Calculated properties

* cubic Y2O3 (space group Ia-3), vacancy of O next to a vacancy of O, charge +1, spin 1/2, about C2 symmetry, nucleus: Y with 5 O at 2.21 to 2.29 Å, 4.15 Å from the atom with the most spin, mean of 2 alike: HSE06 (remark: hardly checked against measurements for such a metal; the orbital term is left out, and may be large; the isotropic part lacks core polarization) principal ⁸⁹Y hyperfine value (smallest in size) -15.0 MHz, principal ⁸⁹Y hyperfine value (middle in size) -15.2 MHz, principal ⁸⁹Y hyperfine value (largest in size) -24.0 MHz